Relaxed structures from a DFT study of the ligand transfer F* + Sn(acac)2 → acac* + SnF(acac), which hands acac to the added Zn atom (originally bonded to 5 F) on ZnF2(110) with one added ZnF2 unit

They can include metastable forms and reference structures, such as a clean host or a free molecule. Learned potentials proposed many of the starting structures, and made any amorphous part.

A slab (C10F98H14O4SnZn49), relaxed in r2SCAN+rVV10 with the first 40 atoms held:
176
Lattice="13.2354 0 0 6.6177 12.4841 0 0 0 30" pbc="T T F"
F 0.038 0 6
F 6.654 0 6
F 6.655 3.121 6
F 13.273 3.121 6
F 6.655 6.242 6
F 13.272 6.242 6
F 6.656 9.364 6
F 13.272 9.363 6
F 4.474 1.561 6.997
F 11.092 1.561 6.997
F 4.474 4.682 6.997
F 11.091 4.682 6.997
F 4.474 7.803 6.997
F 11.091 7.803 6.997
F 11.091 10.924 6.997
F 17.709 10.924 6.997
Zn 6.56 1.561 7.133
Zn 13.178 1.561 7.133
Zn 6.56 4.682 7.133
Zn 13.178 4.682 7.133
Zn 6.56 7.803 7.133
Zn 13.178 7.803 7.133
Zn 6.56 10.924 7.133
Zn 13.178 10.924 7.133
F 2.024 1.561 7.246
F 8.642 1.561 7.245
F 8.642 4.682 7.246
F 15.259 4.682 7.246
F 8.642 7.803 7.246
F 15.259 7.803 7.245
F 8.642 10.924 7.246
F 15.259 10.924 7.246
Zn 3.267 0 7.312
Zn 9.885 0 7.311
Zn 3.267 3.121 7.311
Zn 9.884 3.121 7.311
Zn 9.884 6.242 7.312
Zn 16.502 6.242 7.311
Zn 9.884 9.363 7.312
Zn 16.502 9.363 7.311
F 13.072 3.118 8.547
F 13.066 6.254 8.526
F 13.062 9.358 8.518
F 13.064 12.481 8.537
F 13.078 -0.001 8.557
F 6.463 3.12 8.552
F 6.463 6.249 8.558
F 6.464 9.361 8.562
F 3.413 3.113 9.253
F 10.018 3.109 9.266
F 3.387 6.28 9.262
F 10.025 6.282 9.29
F 10.026 9.321 9.297
F 16.604 9.389 9.295
F 10.022 12.456 9.263
F 16.63 12.466 9.294
F 1.317 1.559 10.419
F 7.933 1.566 10.432
F 7.931 4.696 10.44
F 14.564 4.655 10.37
Zn 13.231 9.384 10.447
F 7.934 10.919 10.443
F 14.558 10.95 10.419
Zn 6.611 0.023 10.509
Zn 3.304 1.555 10.529
Zn 13.23 3.104 10.543
Zn 3.314 4.684 10.51
Zn 13.231 6.209 10.472
F 7.943 7.801 10.507
F 14.549 7.797 10.472
Zn 9.923 1.519 10.598
Zn 6.626 3.133 10.551
F 5.295 4.679 10.642
Zn 9.924 4.707 10.556
F 11.923 4.659 10.64
Zn 6.615 6.248 10.558
Zn 16.545 7.842 10.601
Zn 6.615 9.363 10.56
Zn 9.919 10.89 10.589
Zn 6.616 12.476 10.555
F 11.916 1.549 10.697
F 5.29 1.579 10.654
F 5.293 7.806 10.672
Zn 9.932 7.797 10.717
F 11.948 7.797 10.715
F 11.917 10.94 10.652
Zn 16.542 10.932 10.68
F 18.53 10.931 10.686
F 3.187 0.03 11.825
F 3.212 3.129 11.842
F 9.799 3.123 11.798
F 16.487 6.205 11.819
F 9.872 6.194 11.94
F 9.845 9.404 11.945
F 16.48 9.357 11.961
F 16.435 12.476 11.982
F 13.457 9.464 12.413
F 6.74 0.078 12.51
F 13.457 6.092 12.453
F 0.182 0.007 12.564
F 6.721 3.148 12.564
F 13.449 3.103 12.557
F 6.698 6.214 12.566
F 6.712 9.38 12.558
Zn 13.375 7.79 13.482
F 11.353 7.825 13.625
Zn 9.973 3.128 13.728
F 11.225 11.028 13.726
Zn 3.306 0.031 13.771
F 11.23 1.589 13.78
Zn 3.34 3.121 13.783
F 11.283 4.612 13.772
Zn 3.393 6.196 13.758
F 15.338 7.698 13.825
Zn 13.208 10.98 13.75
F 4.59 1.563 13.917
Zn 13.281 1.571 13.949
Zn 6.729 7.803 13.94
F 17.802 10.902 13.909
Zn 6.671 1.594 13.962
F 8.716 1.611 14.012
F 4.601 4.642 13.951
Zn 6.716 4.682 13.999
Zn 13.285 4.666 13.95
Zn 10.034 6.239 14.01
F 4.619 7.724 13.958
F 8.758 7.794 13.952
Zn 16.614 9.308 14.002
Zn 9.962 9.395 13.999
Zn 6.648 10.948 13.975
Zn 9.971 0.01 14.054
F 8.773 4.641 14.12
F 8.722 11.011 14.124
F 2.121 1.595 14.151
F 15.36 4.687 14.168
F 15.253 10.863 14.181
F 13.175 9.284 14.904
F 13.193 6.412 14.982
F 13.093 0.041 15.131
F 6.637 6.25 15.139
F 6.649 9.372 15.105
F 13.269 12.445 15.084
F 6.604 3.115 15.16
F 13.217 3.144 15.155
F 10.584 9.254 15.834
F 10.627 6.456 15.864
H 11.288 2.112 16.029
Zn 11.927 7.882 15.974
O 16.097 9.107 16.033
O 16.328 12.32 16.129
H 9.537 2.462 16.17
H 5.187 7.243 16.437
C 10.415 2.057 16.684
Sn 14.745 10.686 16.698
C 16.509 8.141 16.834
H 5.243 8.962 16.779
C 4.743 8.035 17.049
C 10.131 0.64 17.063
H 14.081 4.984 17.168
O 13.509 8.092 17.165
C 14.268 7.107 17.417
C 15.68 7.21 17.432
H 10.617 2.671 17.559
H 12.581 5.8 17.654
C 13.663 5.785 17.781
H 16.198 6.402 17.936
H 4.945 7.78 18.091
C 10.343 0.262 18.383
O 16.196 10.5 18.389
H 13.9 5.558 18.824
C 16.821 11.457 18.933
H 10.767 1.019 19.027
H 18.308 10.485 20.07
C 17.464 11.155 20.253
H 17.831 12.047 20.755
H 16.761 10.62 20.891

A slab (C10F98H14O4SnZn49), relaxed in r2SCAN+rVV10 with the first 40 atoms held:
176
Lattice="13.2354 0 0 6.6177 12.4841 0 0 0 30" pbc="T T F"
F 0.038 0 6
F 6.654 0 6
F 6.655 3.121 6
F 13.273 3.121 6
F 6.655 6.242 6
F 13.272 6.242 6
F 6.656 9.364 6
F 13.272 9.363 6
F 4.474 1.561 6.997
F 11.092 1.561 6.997
F 4.474 4.682 6.997
F 11.091 4.682 6.997
F 4.474 7.803 6.997
F 11.091 7.803 6.997
F 11.091 10.924 6.997
F 17.709 10.924 6.997
Zn 6.56 1.561 7.133
Zn 13.178 1.561 7.133
Zn 6.56 4.682 7.133
Zn 13.178 4.682 7.133
Zn 6.56 7.803 7.133
Zn 13.178 7.803 7.133
Zn 6.56 10.924 7.133
Zn 13.178 10.924 7.133
F 2.024 1.561 7.246
F 8.642 1.561 7.245
F 8.642 4.682 7.246
F 15.259 4.682 7.246
F 8.642 7.803 7.246
F 15.259 7.803 7.245
F 8.642 10.924 7.246
F 15.259 10.924 7.246
Zn 3.267 0 7.312
Zn 9.885 0 7.311
Zn 3.267 3.121 7.311
Zn 9.884 3.121 7.311
Zn 9.884 6.242 7.312
Zn 16.502 6.242 7.311
Zn 9.884 9.363 7.312
Zn 16.502 9.363 7.311
F 13.073 3.118 8.547
F 13.067 6.254 8.526
F 13.063 9.358 8.518
F 13.065 12.481 8.537
F 6.463 3.119 8.553
F 6.464 6.249 8.559
F 6.464 9.361 8.563
F 19.695 12.483 8.557
F 3.413 3.111 9.253
F 10.017 3.111 9.265
F 3.388 6.281 9.261
F 10.024 6.283 9.29
F 10.025 9.322 9.297
F 16.605 9.388 9.295
F 10.022 12.456 9.263
F 16.629 12.466 9.293
F 1.317 1.558 10.418
F 7.933 1.566 10.437
F 7.931 4.696 10.441
F 14.564 4.657 10.371
Zn 13.231 9.384 10.448
F 7.934 10.919 10.445
F 14.559 10.95 10.419
Zn 6.611 0.022 10.509
Zn 3.305 1.554 10.529
Zn 13.23 3.104 10.543
Zn 3.314 4.683 10.507
Zn 13.231 6.211 10.473
F 7.943 7.802 10.508
F 14.55 7.797 10.47
Zn 9.923 1.522 10.595
Zn 6.625 3.134 10.551
F 5.294 4.68 10.64
Zn 9.924 4.71 10.557
F 11.923 4.661 10.639
Zn 6.615 6.249 10.559
Zn 16.545 7.842 10.601
Zn 6.615 9.364 10.561
Zn 9.92 10.89 10.589
Zn 6.616 12.476 10.555
F 11.915 1.549 10.696
F 5.291 1.577 10.654
F 5.293 7.807 10.672
Zn 9.932 7.798 10.718
F 11.947 7.798 10.713
F 11.918 10.939 10.654
Zn 16.542 10.93 10.675
F 18.53 10.93 10.686
F 3.187 0.03 11.826
F 3.216 3.129 11.841
F 9.802 3.125 11.795
F 16.489 6.204 11.815
F 9.871 6.196 11.94
F 9.845 9.405 11.947
F 16.479 9.358 11.963
F 16.434 12.473 11.978
F 13.461 9.463 12.416
F 6.739 0.074 12.511
F 13.454 6.098 12.456
F 0.18 0.006 12.565
F 6.712 3.15 12.565
F 13.448 3.104 12.553
F 6.696 6.214 12.568
F 6.711 9.38 12.562
Zn 13.375 7.793 13.496
F 11.353 7.826 13.622
Zn 9.973 3.133 13.727
F 11.222 11.03 13.731
Zn 3.3 0.029 13.771
F 11.23 1.592 13.771
Zn 3.342 3.119 13.782
F 11.284 4.616 13.77
Zn 3.395 6.191 13.751
F 15.34 7.694 13.824
Zn 13.204 10.976 13.751
F 4.59 1.56 13.922
Zn 13.278 1.574 13.949
Zn 13.287 4.67 13.946
Zn 6.73 7.804 13.944
F 17.798 10.9 13.911
Zn 9.971 0.015 14.035
Zn 6.67 1.593 13.959
F 8.712 1.615 13.986
F 4.602 4.639 13.96
Zn 6.717 4.682 14
Zn 10.037 6.243 14.012
F 4.621 7.721 13.954
F 8.757 7.796 13.955
Zn 16.616 9.301 14.005
Zn 9.966 9.394 14.002
Zn 6.644 10.947 13.977
F 8.774 4.645 14.12
F 8.719 11.007 14.126
F 2.119 1.596 14.15
F 15.359 4.686 14.151
F 15.253 10.856 14.201
F 13.171 9.289 14.908
F 13.199 6.415 14.994
F 13.091 0.043 15.129
F 13.207 3.15 15.15
F 6.638 6.25 15.14
F 6.638 9.373 15.113
F 13.276 12.442 15.086
F 6.614 3.112 15.161
F 10.583 9.25 15.837
F 10.633 6.457 15.865
H 11.245 2.204 15.994
Zn 11.93 7.882 15.995
O 16.079 9.088 16.037
O 16.324 12.357 16.101
H 9.478 2.485 16.152
H 5.133 7.218 16.404
C 10.377 2.11 16.653
Sn 14.767 10.722 16.688
H 5.238 8.929 16.766
C 16.489 8.152 16.867
C 10.155 0.679 17.025
C 4.725 8.011 17.042
H 13.282 5.348 17.132
O 13.489 8.134 17.189
H 10.563 2.723 17.532
C 15.656 7.272 17.543
C 14.246 7.18 17.55
C 13.609 5.907 18.014
H 16.177 6.5 18.095
H 4.953 7.735 18.072
C 10.449 0.284 18.32
O 16.299 10.527 18.328
H 14.296 5.28 18.579
H 12.722 6.13 18.609
C 16.98 11.46 18.839
H 10.905 1.031 18.953
H 18.699 10.637 19.734
C 17.77 11.113 20.064
H 18.034 11.991 20.65
H 17.225 10.393 20.672

A slab (C10F98H14O4SnZn49), relaxed in r2SCAN+rVV10 with the first 40 atoms held:
176
Lattice="13.2354 0 0 6.6177 12.4841 0 0 0 30" pbc="T T F"
F 0.038 0 6
F 6.654 0 6
F 6.655 3.121 6
F 13.273 3.121 6
F 6.655 6.242 6
F 13.272 6.242 6
F 6.656 9.364 6
F 13.272 9.363 6
F 4.474 1.561 6.997
F 11.092 1.561 6.997
F 4.474 4.682 6.997
F 11.091 4.682 6.997
F 4.474 7.803 6.997
F 11.091 7.803 6.997
F 11.091 10.924 6.997
F 17.709 10.924 6.997
Zn 6.56 1.561 7.133
Zn 13.178 1.561 7.133
Zn 6.56 4.682 7.133
Zn 13.178 4.682 7.133
Zn 6.56 7.803 7.133
Zn 13.178 7.803 7.133
Zn 6.56 10.924 7.133
Zn 13.178 10.924 7.133
F 2.024 1.561 7.246
F 8.642 1.561 7.245
F 8.642 4.682 7.246
F 15.259 4.682 7.246
F 8.642 7.803 7.246
F 15.259 7.803 7.245
F 8.642 10.924 7.246
F 15.259 10.924 7.246
Zn 3.267 0 7.312
Zn 9.885 0 7.311
Zn 3.267 3.121 7.311
Zn 9.884 3.121 7.311
Zn 9.884 6.242 7.312
Zn 16.502 6.242 7.311
Zn 9.884 9.363 7.312
Zn 16.502 9.363 7.311
F 13.072 3.125 8.542
F 13.071 6.245 8.525
F 13.076 9.359 8.54
F 13.08 0.002 8.553
F 6.462 3.121 8.559
F 6.467 6.243 8.558
F 6.467 9.361 8.559
F 13.082 12.483 8.561
F 3.392 0.006 9.274
F 3.383 3.114 9.289
F 10.02 3.148 9.262
F 3.377 6.2 9.265
F 10.017 6.282 9.293
F 10.018 9.334 9.29
F 16.623 9.372 9.258
F 16.631 12.482 9.262
F 7.931 1.557 10.434
F 14.552 4.661 10.448
F 14.548 7.821 10.438
F 14.561 10.94 10.429
F 1.311 1.557 10.458
Zn 9.917 1.563 10.527
Zn 13.218 3.103 10.516
F 7.93 4.68 10.462
Zn 13.229 6.237 10.464
F 7.942 7.805 10.504
Zn 16.548 7.796 10.501
Zn 13.228 9.391 10.51
F 7.93 10.918 10.452
Zn 6.617 12.472 10.549
Zn 6.608 0.012 10.571
F 11.903 1.542 10.645
Zn 3.301 1.585 10.617
Zn 6.61 3.121 10.562
Zn 3.304 4.634 10.64
Zn 9.92 4.713 10.583
Zn 6.613 6.243 10.55
F 5.292 7.809 10.637
Zn 6.619 9.361 10.562
Zn 9.925 10.903 10.57
Zn 16.543 10.929 10.559
F 18.519 10.923 10.65
F 5.294 1.563 10.691
F 5.29 4.671 10.673
F 11.92 4.683 10.653
Zn 9.929 7.816 10.706
F 11.94 7.819 10.705
F 11.927 10.933 10.667
F 9.824 3.088 11.82
F 16.469 6.282 11.816
F 16.465 9.358 11.842
F 9.83 12.479 11.831
F 9.83 0.002 11.866
F 9.856 6.205 11.929
F 9.87 9.414 11.938
F 3.241 3.112 11.985
F 13.442 6.223 12.446
F 13.318 3.061 12.516
F 6.682 6.237 12.543
F 13.476 9.469 12.531
F 6.788 0.017 12.591
F 6.759 3.086 12.572
F 6.672 9.391 12.565
F 6.696 12.456 12.559
Zn 13.379 7.816 13.634
F 11.255 4.574 13.74
F 11.342 7.789 13.662
Zn 3.351 0.002 13.772
Zn 9.946 3.088 13.766
Zn 13.254 4.689 13.767
Zn 3.391 6.265 13.75
Zn 16.637 9.376 13.779
F 11.274 10.985 13.808
Zn 16.537 12.475 13.812
Zn 13.267 1.543 13.928
F 4.587 4.714 13.865
Zn 6.673 4.665 13.931
F 15.287 4.805 13.895
F 8.742 7.818 13.902
F 17.813 10.96 13.946
F 2.068 1.526 13.99
F 4.567 1.539 13.977
Zn 6.631 1.546 14.009
F 11.2 1.549 13.953
F 8.725 4.584 14.049
Zn 9.954 6.21 13.962
F 4.611 7.818 13.954
Zn 6.729 7.812 13.967
Zn 10.01 9.369 14.007
Zn 6.694 10.93 14.002
Zn 13.269 10.915 14.014
F 8.728 1.533 14.149
Zn 3.274 3.151 14.095
F 15.378 7.823 14.051
F 8.753 10.979 14.117
F 15.348 10.873 14.171
F 13.126 6.324 15.012
F 13.218 0.032 15.147
F 6.495 3.126 15.144
F 13.339 3.205 15.063
F 6.692 6.228 15.095
F 13.165 9.164 15.12
F 6.593 9.367 15.134
F 13.235 12.45 15.185
F 10.459 6.308 15.812
F 10.538 9.146 15.873
Zn 11.791 7.699 16.053
H 4.046 6.607 16.25
H 4.288 3.037 16.326
H 1.966 0.363 16.418
C 3.244 3.349 16.376
H 5.151 5.207 16.363
H 3.725 0.771 16.465
C 3.04 4.739 16.619
C 4.227 5.641 16.731
O 15.152 5.293 16.786
C 2.75 0.931 16.93
C 2.348 2.376 16.942
Sn 13.199 4.494 17.314
H 13.704 9.61 17.368
O 14.5 2.657 17.506
O 12.792 7.072 17.621
H 4.348 5.869 17.796
H 2.78 0.562 17.956
H 12.152 9.55 18.177
C 13.212 9.308 18.297
C 13.376 7.832 18.479
H 13.623 9.881 19.125
O 13.987 4.971 19.299
C 14.131 7.35 19.548
C 14.367 6.015 19.914
H 14.556 8.1 20.199
H 2.782 5.145 20.929
C 15.143 5.75 21.174
H 15.457 6.659 21.68
H 14.527 5.151 21.848

A slab (C10F98H14O4SnZn49), relaxed in r2SCAN+rVV10 with the first 40 atoms held:
176
Lattice="13.2354 0 0 6.6177 12.4841 0 0 0 30" pbc="T T F"
F 0.038 0 6
F 6.654 0 6
F 6.655 3.121 6
F 13.273 3.121 6
F 6.655 6.242 6
F 13.272 6.242 6
F 6.656 9.364 6
F 13.272 9.363 6
F 4.474 1.561 6.997
F 11.092 1.561 6.997
F 4.474 4.682 6.997
F 11.091 4.682 6.997
F 4.474 7.803 6.997
F 11.091 7.803 6.997
F 11.091 10.924 6.997
F 17.709 10.924 6.997
Zn 6.56 1.561 7.133
Zn 13.178 1.561 7.133
Zn 6.56 4.682 7.133
Zn 13.178 4.682 7.133
Zn 6.56 7.803 7.133
Zn 13.178 7.803 7.133
Zn 6.56 10.924 7.133
Zn 13.178 10.924 7.133
F 2.024 1.561 7.246
F 8.642 1.561 7.245
F 8.642 4.682 7.246
F 15.259 4.682 7.246
F 8.642 7.803 7.246
F 15.259 7.803 7.245
F 8.642 10.924 7.246
F 15.259 10.924 7.246
Zn 3.267 0 7.312
Zn 9.885 0 7.311
Zn 3.267 3.121 7.311
Zn 9.884 3.121 7.311
Zn 9.884 6.242 7.312
Zn 16.502 6.242 7.311
Zn 9.884 9.363 7.312
Zn 16.502 9.363 7.311
F 13.073 6.252 8.545
F 13.075 9.354 8.548
F 19.684 12.483 8.549
F 6.462 3.126 8.554
F 13.076 3.126 8.556
F 6.461 6.242 8.556
F 6.463 9.358 8.553
F 13.073 12.48 8.556
F 10.032 0.002 9.256
F 3.418 3.142 9.26
F 10.015 3.153 9.263
F 3.389 6.249 9.283
F 10.025 6.269 9.289
F 10.021 9.334 9.293
F 16.629 9.337 9.267
F 10.034 12.455 9.259
F 1.314 1.558 10.401
F 7.937 1.553 10.407
F 14.561 4.674 10.421
F 7.943 10.937 10.422
F 14.552 10.934 10.408
Zn 13.233 0.003 10.545
Zn 3.306 1.555 10.508
Zn 9.925 1.567 10.526
Zn 6.62 3.114 10.544
F 7.934 4.687 10.467
Zn 6.615 6.242 10.547
Zn 13.231 6.225 10.509
F 7.944 7.79 10.482
F 14.551 7.804 10.492
Zn 6.627 9.368 10.533
Zn 13.237 9.379 10.52
Zn 16.544 10.923 10.529
Zn 6.615 0.006 10.565
Zn 13.241 3.114 10.561
Zn 3.311 4.695 10.598
Zn 9.928 4.713 10.598
Zn 16.55 7.789 10.615
Zn 9.927 10.898 10.595
F 5.297 1.557 10.666
F 11.91 1.564 10.668
F 5.301 4.677 10.684
F 11.923 4.671 10.668
F 5.302 7.801 10.672
Zn 9.934 7.799 10.673
F 11.943 7.81 10.73
F 11.921 10.924 10.683
F 18.529 10.932 10.658
F 3.202 0.028 11.825
F 9.81 0.001 11.838
F 3.183 3.09 11.823
F 9.811 3.094 11.824
F 16.428 9.403 11.838
F 9.882 6.224 11.932
F 16.46 6.233 11.923
F 9.842 9.383 11.936
F 0.128 0.037 12.549
F 6.775 3.051 12.545
F 13.444 6.161 12.507
F 6.786 9.423 12.504
F 13.442 9.446 12.545
F 6.804 0.016 12.577
F 13.413 3.091 12.573
F 6.728 6.217 12.57
Zn 13.411 7.79 13.658
F 4.673 7.885 13.674
Zn 3.369 0.023 13.774
Zn 3.305 3.117 13.77
Zn 9.959 3.102 13.763
F 4.627 4.578 13.753
F 11.262 4.603 13.754
F 11.313 7.79 13.768
Zn 16.644 9.384 13.79
F 11.255 10.989 13.771
Zn 16.535 12.477 13.783
F 11.198 1.541 13.883
F 4.597 1.577 13.916
Zn 6.66 4.636 13.886
Zn 3.435 6.246 13.924
Zn 6.696 7.805 13.887
Zn 9.913 9.391 13.949
Zn 6.681 10.968 13.919
F 17.82 10.969 13.889
Zn 6.665 1.548 14.013
Zn 13.277 1.576 14
F 8.711 4.642 13.967
Zn 13.3 4.683 13.985
Zn 10.006 6.208 13.986
F 8.713 7.741 13.971
F 15.389 7.874 14.019
Zn 13.262 10.924 13.996
F 2.123 1.568 14.142
F 15.346 4.664 14.094
F 8.728 11.028 14.062
F 8.747 1.548 14.16
F 15.347 10.893 14.173
F 6.601 9.371 15.02
F 13.171 0.008 15.139
F 6.635 3.142 15.139
F 13.188 6.384 15.063
F 13.11 9.211 15.124
F 13.149 3.149 15.163
F 6.503 6.206 15.157
F 13.218 12.458 15.163
F 3.842 6.379 15.796
F 10.326 9.242 15.824
H 10.761 3.381 16.005
O 10.565 6.279 15.97
Zn 11.74 7.958 16.023
H 9.127 4.146 16.14
C 10.098 4.015 16.615
C 10.798 5.327 16.821
H 8.153 9.636 17.129
H 6.958 10.959 17.238
Sn 5.313 6.024 17.265
O 6.523 7.77 17.439
H 14.965 8.638 17.384
C 6.164 8.992 17.548
H 9.965 3.486 17.557
C 18.06 9.408 17.644
C 7.265 9.996 17.644
H 17.866 10.47 17.578
O 12.539 7.634 17.72
C 11.668 5.419 17.899
H 15.585 10.208 17.946
C 16.999 8.57 17.981
C 15.618 9.132 18.11
O 17.109 7.314 18.235
C 12.493 6.496 18.28
H 11.751 4.527 18.503
H 7.508 10.135 18.703
H 14.452 6.332 19.056
H 15.213 8.899 19.096
C 13.427 6.316 19.438
H 13.258 5.385 19.975
H 13.327 7.163 20.117

A slab (C10F98H14O4SnZn49), relaxed in r2SCAN+rVV10 with the first 40 atoms held:
176
Lattice="13.2354 0 0 6.6177 12.4841 0 0 0 30" pbc="T T F"
F 0.038 0 6
F 6.654 0 6
F 6.655 3.121 6
F 13.273 3.121 6
F 6.655 6.242 6
F 13.272 6.242 6
F 6.656 9.364 6
F 13.272 9.363 6
F 4.474 1.561 6.997
F 11.092 1.561 6.997
F 4.474 4.682 6.997
F 11.091 4.682 6.997
F 4.474 7.803 6.997
F 11.091 7.803 6.997
F 11.091 10.924 6.997
F 17.709 10.924 6.997
Zn 6.56 1.561 7.133
Zn 13.178 1.561 7.133
Zn 6.56 4.682 7.133
Zn 13.178 4.682 7.133
Zn 6.56 7.803 7.133
Zn 13.178 7.803 7.133
Zn 6.56 10.924 7.133
Zn 13.178 10.924 7.133
F 2.024 1.561 7.246
F 8.642 1.561 7.245
F 8.642 4.682 7.246
F 15.259 4.682 7.246
F 8.642 7.803 7.246
F 15.259 7.803 7.245
F 8.642 10.924 7.246
F 15.259 10.924 7.246
Zn 3.267 0 7.312
Zn 9.885 0 7.311
Zn 3.267 3.121 7.311
Zn 9.884 3.121 7.311
Zn 9.884 6.242 7.312
Zn 16.502 6.242 7.311
Zn 9.884 9.363 7.312
Zn 16.502 9.363 7.311
F 6.461 3.124 8.549
F 13.079 3.128 8.547
F 13.075 6.249 8.533
F 13.08 9.352 8.54
F 13.083 0.001 8.553
F 6.464 6.243 8.553
F 6.469 9.359 8.556
F 13.08 12.481 8.551
F 3.39 0.006 9.264
F 3.379 3.15 9.29
F 10.008 3.147 9.258
F 3.358 6.214 9.295
F 10.014 6.282 9.289
F 10.016 9.336 9.288
F 16.605 9.328 9.267
F 16.633 12.474 9.255
F 7.934 1.557 10.42
F 14.555 10.934 10.417
F 1.305 1.562 10.455
Zn 9.919 1.555 10.516
Zn 6.605 3.122 10.534
Zn 13.22 3.107 10.532
F 7.928 4.687 10.458
F 14.551 4.667 10.474
Zn 6.602 6.247 10.537
Zn 13.22 6.226 10.48
F 7.94 7.804 10.501
F 14.539 7.803 10.503
Zn 13.228 9.386 10.506
F 7.931 10.92 10.452
Zn 16.541 10.911 10.532
Zn 6.608 0.01 10.553
F 11.901 1.546 10.635
Zn 3.298 1.596 10.574
Zn 9.914 4.716 10.577
F 11.91 4.673 10.638
F 5.289 7.809 10.647
Zn 16.54 7.764 10.593
Zn 6.615 9.364 10.555
Zn 9.923 10.912 10.565
F 18.52 10.922 10.637
Zn 6.614 12.476 10.553
F 5.293 1.561 10.662
Zn 3.3 4.678 10.692
F 5.288 4.676 10.669
Zn 9.927 7.809 10.687
F 11.936 7.817 10.711
F 11.921 10.933 10.651
F 3.212 0.017 11.81
F 9.84 3.092 11.805
F 16.462 9.376 11.842
F 16.449 12.475 11.845
F 9.896 6.211 11.931
F 9.866 9.405 11.923
F 3.225 3.099 11.958
F 16.486 6.268 11.959
F 6.751 3.076 12.53
F 13.291 3.077 12.541
F 6.681 6.247 12.528
F 13.367 6.169 12.473
F 13.431 9.47 12.526
F 6.796 0.015 12.563
F 6.682 9.402 12.558
F 6.687 12.472 12.559
Zn 13.371 7.807 13.599
Zn 9.934 3.082 13.736
F 11.308 7.781 13.737
Zn 3.349 0.019 13.754
F 4.606 4.663 13.824
Zn 16.605 9.377 13.781
F 11.261 11.005 13.764
Zn 16.56 12.467 13.789
F 4.601 1.542 13.945
F 11.194 1.552 13.921
F 8.712 4.617 13.925
F 11.217 4.589 13.875
Zn 6.648 4.667 13.874
Zn 13.217 4.665 13.853
Zn 6.703 7.814 13.922
F 8.722 7.8 13.893
F 4.619 7.856 13.943
Zn 9.943 9.406 13.95
F 2.086 1.527 14.035
Zn 6.66 1.545 13.954
Zn 13.274 1.536 13.959
Zn 3.312 3.124 14.01
F 15.256 4.733 13.982
Zn 9.942 6.224 13.98
Zn 3.393 6.256 14.005
F 15.343 7.86 14
Zn 6.674 10.931 14.013
Zn 13.256 10.935 14
F 17.806 10.939 13.95
F 8.719 11.011 14.044
F 8.741 1.525 14.127
F 15.331 10.896 14.142
F 13.148 6.393 15.025
F 6.655 3.126 15.095
F 13.28 3.145 15.116
F 6.692 6.219 15.078
F 13.133 9.205 15.103
F 6.619 9.346 15.133
F 13.162 0.016 15.15
F 13.223 12.476 15.161
F 10.412 9.268 15.812
O 10.446 6.405 15.953
Zn 11.795 7.941 16.005
O 3.252 3.362 16.101
O 3.333 6.096 16.088
H 9.469 3.812 16.287
H 4.972 1.448 16.436
H 8.265 5.087 16.419
H 5.147 7.917 16.463
C 4.369 3.462 16.781
Sn 14.832 4.776 16.792
C 4.434 5.936 16.784
C 9.142 4.656 16.904
C 10.237 5.67 16.998
C 4.932 4.685 17.13
C 4.967 2.184 17.24
C 5.084 7.179 17.263
H 5.978 2.314 17.614
H 5.841 4.661 17.712
H 6.078 6.998 17.662
O 12.509 7.533 17.734
H 8.879 4.259 17.882
H 4.327 1.791 18.038
H 4.445 7.599 18.049
C 10.963 5.766 18.181
C 12.041 6.625 18.488
F 15.633 4.773 18.61
H 10.674 5.078 18.963
H 13.707 5.979 19.633
C 12.738 6.461 19.804
H 12.941 7.443 20.23
H 12.17 5.854 20.506
